Relaxed structures from a DFT study of Cl on C's site at the Si core of the Frank partial of vacancy type in SiC (P63mc)

They can include metastable forms and reference structures, such as a clean host or a free molecule. Learned potentials proposed many of the starting structures, and made any amorphous part.

The defect in the perfect supercell (C383ClSi384, charge +1), relaxed in r2SCAN:
768
Lattice="15.992 -20.1532 0 15.992 20.1532 0 0 0 12.3107" pbc="T T T"
C 16.008 -18.2 0.028
C 17.775 -15.733 0
C 10.659 -13.224 -0.001
C 21.325 -13.223 0
Si 19.547 -12.591 -0.001
C 8.884 -10.701 0
C 14.215 -10.7 0
C 19.547 -10.699 0
Si 10.662 -10.077 0
Si 15.992 -10.076 -0.001
Si 21.323 -10.076 0
C 10.662 -8.188 0
C 15.992 -8.188 0
C 21.323 -8.188 0
Si 7.112 -7.563 0
Si 12.44 -7.558 0
Si 17.769 -7.557 0
Si 23.099 -7.558 0
C 7.112 -5.666 0.001
C 12.44 -5.663 0
C 17.769 -5.663 0
C 23.099 -5.664 0
Si 10.666 -5.041 0.001
Si 15.993 -5.039 0
Si 21.321 -5.039 0
Si 26.649 -5.039 -0.001
C 5.337 -3.155 0.004
C 10.665 -3.152 0.001
C 15.993 -3.151 0
C 21.322 -3.151 -0.001
Si 8.893 -2.521 0.001
Si 14.218 -2.52 0
Si 19.545 -2.52 0
C 30.15 -0.655 0.015
C 8.892 -0.626 0.001
C 14.217 -0.626 0.001
C 19.544 -0.626 0
C 24.873 -0.624 -0.001
Si 10.671 -0.001 0.001
Si 15.994 -0.002 0
Si 21.32 -0.001 -0.001
C 5.345 1.892 -0.001
C 10.666 1.887 0.001
C 15.993 1.886 0
C 21.32 1.887 -0.001
C 26.643 1.889 0.002
Si 12.444 2.518 0.001
Si 17.769 2.517 0
C 7.113 4.417 0.001
C 12.44 4.412 0.001
C 17.769 4.412 0
C 23.098 4.413 -0.001
C 28.427 4.423 0.001
Si 10.665 5.037 0
Si 15.993 5.034 0
Si 21.322 5.035 -0.001
C 10.662 6.925 0
C 15.992 6.923 0
C 21.322 6.925 0
Si 8.886 7.558 0
Si 14.215 7.552 0
Si 19.546 7.552 0
Si 24.875 7.557 -0.001
C 14.214 9.447 0
C 19.546 9.448 0
C 8.884 9.451 0
Si 10.66 10.073 0
Si 15.991 10.065 0
Si 21.325 10.068 0
C 10.66 11.962 0
C 15.991 11.957 -0.001
C 21.326 11.959 0
Si 12.435 12.589 0
C 12.436 14.485 0
C 17.77 14.475 0
Si 14.193 17.628 0.002
Si 15.093 -17.617 1.534
C 15.099 -15.732 1.542
Si 13.32 -15.107 1.538
Si 18.658 -15.107 1.536
C 13.325 -13.221 1.539
C 18.659 -13.224 1.54
Si 11.548 -12.593 1.538
Si 16.879 -12.594 1.536
C 11.549 -10.699 1.539
C 16.881 -10.7 1.538
C 22.212 -10.7 1.539
Si 7.997 -10.08 1.539
Si 13.327 -10.076 1.538
Si 18.657 -10.075 1.539
C 7.997 -8.19 1.54
C 13.327 -8.188 1.539
C 18.657 -8.188 1.539
C 23.988 -8.189 1.539
Si 9.776 -7.559 1.539
Si 15.104 -7.557 1.539
Si 20.434 -7.557 1.539
Si 25.763 -7.56 1.539
C 9.776 -5.664 1.54
C 15.105 -5.663 1.539
C 20.434 -5.663 1.538
C 25.764 -5.664 1.538
Si 8.003 -5.043 1.54
Si 13.329 -5.04 1.539
Si 18.657 -5.039 1.539
Si 23.985 -5.039 1.538
C 2.685 -3.178 1.542
C 8.002 -3.153 1.541
C 13.329 -3.151 1.539
C 18.657 -3.151 1.538
C 23.986 -3.151 1.538
C 29.314 -3.161 1.543
Si 6.233 -2.524 1.541
Si 11.555 -2.52 1.54
Si 16.881 -2.52 1.539
Si 22.208 -2.519 1.538
Si 27.531 -2.519 1.538
Cl 0.886 -0.618 1.528
C 6.236 -0.626 1.543
C 11.554 -0.626 1.54
C 16.88 -0.626 1.539
C 22.208 -0.625 1.538
C 27.536 -0.624 1.541
Si 8.018 0.001 1.542
Si 13.332 -0.002 1.54
Si 18.657 -0.002 1.538
Si 23.983 0 1.536
Si 29.301 0.01 1.529
Si 3.02 0.122 1.545
C 2.69 1.91 1.544
C 8.005 1.889 1.541
C 13.329 1.887 1.539
C 18.656 1.887 1.538
C 23.982 1.888 1.539
C 29.316 1.892 1.535
Si 9.784 2.52 1.54
Si 15.106 2.517 1.539
Si 20.432 2.517 1.538
Si 25.756 2.519 1.536
Si 4.488 2.551 1.542
C 4.45 4.426 1.541
C 9.777 4.414 1.54
C 15.104 4.412 1.539
C 20.433 4.412 1.538
C 25.762 4.415 1.538
Si 8.003 5.041 1.54
Si 13.329 5.035 1.539
Si 18.657 5.034 1.539
Si 23.985 5.037 1.538
C 7.998 6.927 1.54
C 13.327 6.923 1.539
C 18.657 6.924 1.539
C 23.987 6.926 1.538
Si 6.222 7.561 1.539
Si 11.55 7.554 1.539
Si 16.881 7.551 1.539
Si 22.211 7.554 1.539
C 11.549 9.449 1.539
C 16.881 9.448 1.54
C 22.211 9.45 1.54
Si 7.996 10.076 1.539
Si 13.325 10.067 1.539
Si 18.659 10.065 1.54
C 13.324 11.958 1.54
C 18.66 11.958 1.54
Si 15.099 12.575 1.54
Si 20.442 12.578 1.54
C 15.1 14.475 1.541
C 20.448 14.477 1.54
Si 13.316 15.1 1.541
Si 18.678 15.056 1.54
Si 16.88 17.288 1.54
C 15.984 -18.241 3.094
Si 17.777 -17.622 3.093
C 17.768 -15.74 3.077
Si 15.987 -15.106 3.075
C 10.66 -13.225 3.077
C 15.993 -13.223 3.078
C 21.325 -13.223 3.079
Si 14.213 -12.591 3.076
Si 19.547 -12.592 3.078
C 8.884 -10.701 3.078
C 14.216 -10.698 3.078
C 19.546 -10.7 3.078
Si 10.662 -10.077 3.077
Si 15.992 -10.075 3.077
Si 21.323 -10.076 3.078
C 10.662 -8.188 3.078
C 15.992 -8.188 3.077
C 21.323 -8.189 3.078
Si 7.112 -7.563 3.079
Si 12.44 -7.558 3.078
Si 17.769 -7.557 3.078
Si 23.098 -7.558 3.078
C 7.112 -5.665 3.079
C 12.44 -5.663 3.078
C 17.769 -5.663 3.078
C 23.099 -5.664 3.077
Si 5.341 -5.049 3.083
Si 10.666 -5.041 3.079
Si 15.993 -5.039 3.078
Si 21.321 -5.039 3.077
Si 26.647 -5.043 3.078
C 5.336 -3.154 3.08
C 10.665 -3.152 3.079
C 15.993 -3.151 3.078
C 21.321 -3.151 3.077
C 26.65 -3.153 3.078
Si 3.57 -2.536 3.093
Si 8.893 -2.521 3.08
Si 14.218 -2.52 3.078
Si 19.545 -2.52 3.077
Si 24.87 -2.52 3.077
C 3.588 -0.63 3.103
C 8.893 -0.626 3.082
C 14.217 -0.626 3.078
C 19.544 -0.626 3.077
C 24.87 -0.625 3.077
C 30.18 -0.63 3.091
Si 5.389 0.006 3.1
Si 10.672 -0.001 3.08
Si 15.994 -0.002 3.078
Si 21.319 -0.001 3.076
Si 26.64 0.003 3.074
C 5.347 1.892 3.085
C 10.667 1.887 3.079
C 15.993 1.886 3.078
C 21.319 1.887 3.077
C 26.648 1.889 3.076
Si 7.128 2.526 3.083
Si 12.444 2.518 3.079
Si 17.769 2.517 3.077
Si 23.094 2.519 3.076
Si 28.419 2.526 3.075
C 7.113 4.417 3.08
C 12.441 4.412 3.078
C 17.769 4.412 3.078
C 23.097 4.414 3.076
C 28.427 4.418 3.077
Si 5.339 5.047 3.083
Si 10.665 5.037 3.079
Si 15.993 5.034 3.078
Si 21.321 5.035 3.077
Si 26.647 5.04 3.076
C 10.662 6.925 3.078
C 15.992 6.923 3.078
C 21.322 6.925 3.078
Si 8.886 7.558 3.079
Si 14.215 7.552 3.078
Si 19.546 7.552 3.078
Si 24.875 7.557 3.077
C 14.214 9.447 3.078
C 19.546 9.448 3.079
C 8.884 9.451 3.078
Si 10.66 10.072 3.078
Si 15.991 10.065 3.079
Si 21.325 10.069 3.079
C 10.66 11.961 3.078
C 15.991 11.957 3.08
C 21.325 11.96 3.08
Si 12.434 12.587 3.079
Si 17.77 12.575 3.082
C 12.435 14.483 3.08
C 17.77 14.477 3.082
Si 15.98 15.057 3.096
C 15.983 16.975 3.096
Si 14.193 17.617 3.082
Si 31.805 0.125 3.389
Si 15.079 -17.602 4.647
C 15.099 -15.724 4.619
Si 13.316 -15.105 4.616
Si 18.658 -15.11 4.62
C 13.325 -13.221 4.616
C 18.658 -13.226 4.616
Si 11.547 -12.592 4.616
Si 16.881 -12.59 4.616
C 11.549 -10.699 4.616
C 16.881 -10.698 4.616
C 22.212 -10.7 4.617
Si 7.997 -10.079 4.617
Si 13.327 -10.075 4.616
Si 18.658 -10.075 4.616
C 7.997 -8.189 4.618
C 13.327 -8.187 4.616
C 18.658 -8.188 4.616
C 23.987 -8.19 4.617
Si 9.776 -7.559 4.617
Si 15.105 -7.557 4.616
Si 20.434 -7.557 4.617
Si 25.762 -7.56 4.617
C 9.775 -5.664 4.617
C 15.105 -5.663 4.617
C 20.434 -5.663 4.616
C 25.762 -5.666 4.616
Si 8.002 -5.043 4.619
Si 13.329 -5.04 4.617
Si 18.657 -5.039 4.616
Si 23.984 -5.04 4.616
C 8.001 -3.153 4.618
C 13.329 -3.151 4.617
C 18.657 -3.151 4.616
C 23.985 -3.152 4.615
C 29.315 -3.156 4.619
C 2.666 -3.149 4.62
Si 6.23 -2.524 4.624
Si 11.555 -2.52 4.618
Si 16.881 -2.52 4.617
Si 22.207 -2.52 4.616
Si 27.53 -2.523 4.618
C 0.894 -0.63 4.649
C 6.238 -0.628 4.632
C 11.555 -0.626 4.619
C 16.88 -0.626 4.616
C 22.206 -0.625 4.615
C 27.523 -0.627 4.619
Si 2.677 0.015 4.639
Si 8.017 0.001 4.624
Si 13.332 -0.002 4.618
Si 18.656 -0.002 4.616
Si 23.979 0 4.615
Si 29.277 0.009 4.646
C 2.67 1.891 4.622
C 8.006 1.888 4.621
C 13.33 1.887 4.617
C 18.656 1.887 4.616
C 23.983 1.888 4.614
C 29.306 1.895 4.619
Si 4.454 2.527 4.624
Si 9.783 2.52 4.619
Si 15.106 2.517 4.617
Si 20.431 2.517 4.615
Si 25.757 2.522 4.615
C 4.444 4.416 4.617
C 9.777 4.413 4.618
C 15.105 4.412 4.617
C 20.433 4.412 4.616
C 25.761 4.416 4.615
Si 8.002 5.04 4.62
Si 13.329 5.035 4.617
Si 18.657 5.034 4.616
Si 23.984 5.038 4.615
C 7.998 6.927 4.618
C 13.327 6.924 4.617
C 18.657 6.924 4.617
C 23.986 6.926 4.616
Si 6.222 7.561 4.618
Si 11.55 7.554 4.617
Si 16.881 7.551 4.617
Si 22.21 7.555 4.617
C 11.549 9.449 4.617
C 16.881 9.448 4.618
C 22.212 9.45 4.618
Si 7.996 10.076 4.617
Si 13.325 10.068 4.617
Si 18.658 10.067 4.619
C 13.324 11.957 4.618
C 18.659 11.959 4.62
Si 15.099 12.577 4.623
Si 20.437 12.588 4.619
C 15.096 14.476 4.629
C 20.435 14.488 4.618
Si 13.316 15.104 4.621
Si 18.661 15.103 4.623
Si 16.882 17.619 4.637
C 15.987 -18.259 6.155
Si 17.766 -17.626 6.168
C 17.767 -15.736 6.157
Si 15.99 -15.101 6.16
C 10.659 -13.224 6.154
C 15.993 -13.219 6.154
C 21.324 -13.226 6.156
Si 14.213 -12.589 6.155
Si 19.547 -12.592 6.156
C 8.884 -10.7 6.155
C 14.215 -10.697 6.154
C 19.546 -10.7 6.155
Si 10.661 -10.076 6.155
Si 15.992 -10.074 6.155
Si 21.323 -10.076 6.156
C 10.662 -8.188 6.156
C 15.993 -8.187 6.155
C 21.322 -8.188 6.155
Si 7.11 -7.56 6.156
Si 12.44 -7.557 6.155
Si 17.769 -7.556 6.155
Si 23.098 -7.558 6.155
C 7.109 -5.664 6.156
C 12.44 -5.663 6.156
C 17.77 -5.663 6.155
C 23.098 -5.664 6.155
Si 5.335 -5.043 6.159
Si 10.665 -5.04 6.156
Si 15.993 -5.039 6.155
Si 21.321 -5.039 6.155
Si 26.647 -5.043 6.156
C 5.332 -3.151 6.158
C 10.665 -3.152 6.156
C 15.993 -3.151 6.155
C 21.321 -3.151 6.155
C 26.649 -3.154 6.155
Si 3.559 -2.519 6.166
Si 8.892 -2.521 6.158
Si 14.218 -2.52 6.156
Si 19.544 -2.52 6.155
Si 24.869 -2.52 6.155
C 3.557 -0.624 6.162
C 8.894 -0.626 6.16
C 14.218 -0.626 6.156
C 19.543 -0.626 6.155
C 24.865 -0.626 6.153
C 30.198 -0.625 6.156
Si 5.339 0.002 6.165
Si 10.671 -0.001 6.158
Si 15.994 -0.002 6.156
Si 21.318 -0.001 6.154
Si 26.633 0.002 6.159
Si 31.97 0.009 6.209
C 5.338 1.888 6.157
C 10.667 1.887 6.158
C 15.993 1.886 6.156
C 21.318 1.887 6.154
C 26.643 1.89 6.153
Si 7.117 2.521 6.158
Si 12.444 2.518 6.157
Si 17.769 2.517 6.155
Si 23.093 2.519 6.153
Si 28.414 2.528 6.161
C 7.11 4.414 6.156
C 12.441 4.412 6.156
C 17.769 4.412 6.155
C 23.096 4.414 6.154
C 28.424 4.42 6.153
Si 5.335 5.041 6.159
Si 10.665 5.037 6.157
Si 15.993 5.034 6.156
Si 21.32 5.036 6.155
Si 26.646 5.041 6.154
C 10.662 6.925 6.156
C 15.992 6.923 6.156
C 21.322 6.925 6.155
Si 8.886 7.557 6.156
Si 14.216 7.553 6.156
Si 19.546 7.553 6.156
Si 24.874 7.558 6.155
C 14.215 9.448 6.156
C 19.546 9.449 6.156
C 8.884 9.451 6.156
Si 10.66 10.072 6.156
Si 15.992 10.067 6.157
Si 21.324 10.072 6.156
C 10.659 11.961 6.156
C 15.993 11.958 6.158
C 21.323 11.963 6.157
Si 12.434 12.587 6.156
Si 17.769 12.588 6.158
C 12.433 14.482 6.155
C 17.768 14.488 6.158
Si 15.989 15.105 6.164
C 15.988 16.999 6.16
Si 14.206 17.63 6.162
Si 15.098 -17.611 7.689
C 15.095 -15.723 7.688
Si 13.319 -15.103 7.691
Si 18.659 -15.108 7.697
C 13.324 -13.217 7.692
C 18.659 -13.223 7.693
Si 11.547 -12.591 7.694
Si 16.88 -12.59 7.695
C 11.549 -10.698 7.694
C 16.881 -10.698 7.694
C 22.211 -10.701 7.694
Si 7.997 -10.079 7.694
Si 13.327 -10.075 7.694
Si 18.658 -10.075 7.694
C 7.997 -8.189 7.695
C 13.327 -8.187 7.694
C 18.658 -8.188 7.694
C 23.987 -8.19 7.694
Si 9.775 -7.559 7.695
Si 15.105 -7.557 7.694
Si 20.434 -7.557 7.694
Si 25.762 -7.56 7.695
C 9.775 -5.663 7.695
C 15.105 -5.663 7.694
C 20.434 -5.663 7.694
C 25.762 -5.665 7.695
Si 8 -5.042 7.695
Si 13.329 -5.04 7.695
Si 18.657 -5.039 7.694
Si 23.985 -5.04 7.694
C 2.663 -3.15 7.698
C 7.999 -3.152 7.696
C 13.329 -3.151 7.695
C 18.657 -3.151 7.694
C 23.985 -3.152 7.694
C 29.311 -3.165 7.69
Si 6.226 -2.521 7.697
Si 11.555 -2.52 7.695
Si 16.881 -2.52 7.694
Si 22.207 -2.52 7.694
Si 27.534 -2.52 7.693
C 0.882 -0.619 7.709
C 6.226 -0.626 7.697
C 11.556 -0.626 7.696
C 16.881 -0.626 7.695
C 22.204 -0.626 7.693
C 27.526 -0.625 7.688
Si 2.658 0.004 7.705
Si 8.005 0 7.696
Si 13.332 -0.002 7.695
Si 18.657 -0.002 7.694
Si 23.977 0 7.693
Si 29.297 0.001 7.691
C 2.674 1.889 7.695
C 8.001 1.887 7.696
C 13.33 1.886 7.695
C 18.656 1.886 7.694
C 23.978 1.888 7.691
C 29.311 1.894 7.692
Si 4.448 2.521 7.696
Si 9.78 2.519 7.695
Si 15.106 2.517 7.695
Si 20.432 2.517 7.693
Si 25.751 2.521 7.691
C 4.444 4.414 7.695
C 9.775 4.413 7.695
C 15.105 4.412 7.695
C 20.433 4.412 7.694
C 25.759 4.416 7.691
Si 8 5.039 7.695
Si 13.329 5.035 7.695
Si 18.657 5.034 7.694
Si 23.983 5.038 7.693
C 7.997 6.926 7.695
C 13.327 6.924 7.695
C 18.657 6.924 7.694
C 23.986 6.927 7.693
Si 6.221 7.559 7.695
Si 11.551 7.555 7.695
Si 16.881 7.552 7.695
Si 22.21 7.555 7.694
C 11.549 9.45 7.695
C 16.881 9.447 7.695
C 22.211 9.451 7.694
Si 7.995 10.076 7.695
Si 13.326 10.07 7.695
Si 18.658 10.069 7.695
C 13.325 11.96 7.695
C 18.658 11.961 7.695
Si 15.101 12.587 7.695
Si 20.436 12.591 7.695
C 15.101 14.483 7.696
C 20.434 14.489 7.696
Si 13.319 15.104 7.693
Si 18.659 15.111 7.697
Si 16.877 17.642 7.704
C 16.007 -18.227 9.19
Si 17.766 -17.618 9.221
C 17.772 -15.729 9.235
Si 15.985 -15.111 9.236
C 10.658 -13.222 9.232
C 15.992 -13.222 9.231
C 21.324 -13.226 9.233
Si 14.214 -12.591 9.233
Si 19.547 -12.591 9.233
C 8.884 -10.7 9.233
C 14.215 -10.698 9.232
C 19.546 -10.699 9.233
Si 10.661 -10.076 9.233
Si 15.992 -10.075 9.233
Si 21.323 -10.076 9.233
C 10.662 -8.188 9.233
C 15.993 -8.187 9.233
C 21.323 -8.188 9.233
Si 7.11 -7.561 9.233
Si 12.44 -7.557 9.233
Si 17.769 -7.557 9.233
Si 23.098 -7.558 9.233
C 7.11 -5.664 9.234
C 12.44 -5.663 9.233
C 17.77 -5.663 9.233
C 23.099 -5.664 9.233
Si 5.336 -5.044 9.233
Si 10.665 -5.041 9.233
Si 15.993 -5.039 9.233
Si 21.321 -5.039 9.233
Si 26.649 -5.04 9.233
C 5.334 -3.153 9.235
C 10.665 -3.152 9.234
C 15.993 -3.151 9.233
C 21.322 -3.151 9.233
C 26.651 -3.152 9.232
Si 3.56 -2.52 9.233
Si 8.892 -2.521 9.234
Si 14.218 -2.52 9.234
Si 19.545 -2.52 9.233
Si 24.872 -2.518 9.232
C 3.562 -0.625 9.237
C 8.892 -0.626 9.233
C 14.218 -0.626 9.234
C 19.544 -0.626 9.233
C 24.866 -0.625 9.229
C 30.178 -0.647 9.196
Si 5.338 0.003 9.23
Si 10.67 -0.001 9.233
Si 15.994 -0.002 9.233
Si 21.319 -0.001 9.233
Si 26.64 0.002 9.23
C 5.336 1.888 9.235
C 10.666 1.887 9.233
C 15.993 1.886 9.233
C 21.319 1.887 9.232
C 26.637 1.89 9.224
Si 7.114 2.521 9.234
Si 12.444 2.518 9.233
Si 17.769 2.517 9.233
Si 23.095 2.519 9.232
Si 28.406 2.536 9.228
C 7.111 4.414 9.234
C 12.44 4.412 9.233
C 17.769 4.412 9.233
C 23.097 4.414 9.232
C 28.422 4.427 9.224
Si 5.335 5.041 9.233
Si 10.665 5.037 9.233
Si 15.993 5.034 9.233
Si 21.321 5.035 9.232
Si 26.647 5.043 9.23
C 10.662 6.925 9.233
C 15.992 6.923 9.233
C 21.322 6.925 9.233
Si 8.886 7.557 9.233
Si 14.216 7.553 9.233
Si 19.546 7.553 9.233
Si 24.874 7.558 9.232
C 14.215 9.448 9.233
C 19.546 9.449 9.233
C 8.884 9.451 9.233
Si 10.66 10.073 9.233
Si 15.992 10.067 9.233
Si 21.324 10.071 9.233
C 10.659 11.962 9.233
C 15.992 11.958 9.232
C 21.324 11.962 9.233
Si 12.434 12.589 9.233
Si 17.769 12.587 9.233
C 12.434 14.484 9.232
C 17.768 14.485 9.234
Si 15.99 15.107 9.23
C 15.988 16.995 9.237
Si 14.204 17.629 9.224
Si 31.934 0.041 9.261
Si 15.082 -17.673 10.742
C 0.934 -0.658 10.745
Si 29.33 0.032 10.741
C 15.095 -15.741 10.761
Si 13.326 -15.113 10.767
Si 18.66 -15.106 10.77
C 13.324 -13.222 10.77
C 18.659 -13.221 10.772
Si 11.548 -12.593 10.771
Si 16.879 -12.593 10.771
C 11.549 -10.699 10.771
C 16.881 -10.699 10.772
C 22.212 -10.7 10.772
Si 7.997 -10.079 10.772
Si 13.327 -10.076 10.771
Si 18.657 -10.076 10.772
C 7.997 -8.19 10.772
C 13.327 -8.188 10.772
C 18.658 -8.188 10.772
C 23.988 -8.189 10.772
Si 9.776 -7.559 10.772
Si 15.104 -7.557 10.772
Si 20.434 -7.557 10.772
Si 25.763 -7.559 10.772
C 9.776 -5.664 10.772
C 15.105 -5.663 10.772
C 20.434 -5.663 10.772
C 25.764 -5.664 10.772
Si 8.002 -5.043 10.772
Si 13.329 -5.04 10.772
Si 18.657 -5.039 10.772
Si 23.986 -5.039 10.772
C 2.672 -3.162 10.774
C 8.001 -3.153 10.774
C 13.329 -3.151 10.772
C 18.657 -3.151 10.772
C 23.987 -3.151 10.771
C 29.317 -3.158 10.771
Si 6.23 -2.524 10.77
Si 11.555 -2.52 10.773
Si 16.881 -2.52 10.772
Si 22.209 -2.519 10.771
Si 27.536 -2.508 10.768
C 6.235 -0.628 10.765
C 11.554 -0.626 10.773
C 16.881 -0.626 10.772
C 22.208 -0.625 10.771
C 27.532 -0.618 10.759
Si 2.667 0.009 10.761
Si 8.014 0.001 10.769
Si 13.332 -0.002 10.772
Si 18.657 -0.002 10.772
Si 23.983 -0.001 10.77
C 2.666 1.891 10.773
C 8.004 1.887 10.772
C 13.329 1.887 10.772
C 18.656 1.887 10.772
C 23.983 1.888 10.771
C 29.269 1.921 10.761
Si 4.448 2.526 10.769
Si 9.782 2.52 10.772
Si 15.106 2.517 10.772
Si 20.432 2.517 10.771
Si 25.76 2.52 10.769
C 4.446 4.416 10.773
C 9.776 4.413 10.772
C 15.104 4.412 10.772
C 20.433 4.412 10.771
C 25.763 4.415 10.77
Si 8.002 5.04 10.771
Si 13.329 5.035 10.772
Si 18.657 5.034 10.772
Si 23.986 5.037 10.771
C 7.997 6.927 10.772
C 13.327 6.924 10.772
C 18.657 6.924 10.772
C 23.987 6.926 10.771
Si 6.221 7.56 10.771
Si 11.55 7.555 10.772
Si 16.881 7.551 10.772
Si 22.211 7.554 10.771
C 11.549 9.449 10.772
C 16.881 9.447 10.772
C 22.211 9.45 10.771
Si 7.996 10.076 10.772
Si 13.325 10.068 10.772
Si 18.659 10.067 10.771
C 13.324 11.958 10.772
C 18.659 11.958 10.771
Si 15.099 12.579 10.768
Si 20.438 12.586 10.772
C 15.096 14.475 10.763
C 20.439 14.483 10.774
Si 13.317 15.109 10.769
Si 18.665 15.099 10.769
Si 16.892 17.627 10.761
Si 31.632 0.26 11.706
Si 17.77 -17.617 12.304
Si 15.984 -15.12 12.299
C 15.991 -13.228 12.309
Si 14.214 -12.594 12.308
Si 5.341 -5.05 12.308
C 26.653 -3.15 12.309
Si 3.569 -2.537 12.3
Si 24.873 -2.518 12.309
C 3.586 -0.63 12.302
Si 5.384 0.007 12.299
Si 26.651 0.002 12.3
Si 7.125 2.526 12.309
Si 23.096 2.519 12.309
Si 28.412 2.533 12.3
Si 5.338 5.046 12.307
Si 26.65 5.041 12.309
Si 17.77 12.575 12.309
Si 15.98 15.061 12.295
C 15.984 16.974 12.3
